Compound  Symmetry  Case  Theory  Result  experiment
WReTe4  P-6m2  at 1 GPa  rSCAN  spin polarisation near the Fermi level 81.68 %; largest spin moment on one atom 0.898 μB  -
CdHgCu2S4  P3m1  -  PET-OMat-S (machine-learned potential)  elastic constant C44 10.41 GPa  -
AsP  -  2D slab, -0.75% biaxial strain in its plane  PBE+D3  ionization energy 4.41 eV  -
FeCo2Ga  Cmmm  +3% biaxial strain in the (001) plane  PBEsol  density of states within about 0.2 eV of the Fermi level 0.391 states/eV per atom; spin polarisation near the Fermi level 17.69 %; largest spin moment on one atom 2.754 μB; energy relative to the unstrained cell 14.10 meV/atom; mean in-plane stress, positive in tension 7.062 GPa  -
Cs2Cu2TiSe4  P4_2/mcm  -  HSE06  calculated smallest direct gap 2.652 eV  -
Hf3TiO8  P2/m  -0.5% biaxial strain in the (100) plane  SCAN  volume 11.7 Å³ per atom  -
CuMnSb  I-4m2  -2% uniaxial strain along [110]  PET-OMat-S (machine-learned potential)  volume 18.9 Å³ per atom  -
LaNaTi2O6  P4/mmm  -  r²SCAN+D3(BJ)  formation energy -3.37 eV per atom  -
rutile MgF2  P42/mnm  +0.8% biaxial strain in the (001) plane  PBE  static dielectric constant 5.5  unstrained MgF2 (P42/mnm): static permittivity 5.5
Nb2CN  Imm2  +1.5% biaxial strain in the (001) plane, other dimensions held  PBE  calculated band gap 0.00 eV  -
Ir3Co  Cmmm  +2.25% biaxial strain in the (001) plane  TPSS  density of states within about 0.4 eV of the Fermi level 1.156 states/eV per atom; largest spin moment on one atom 1.604 μB  -
Ti3MoSi2C6  C2  +2% biaxial strain in the (001) plane, other dimensions held  SevenNet-0 (machine-learned potential)  energy relative to the unstrained cell 10.75 meV/atom; mean in-plane stress, positive in tension 6.810 GPa  -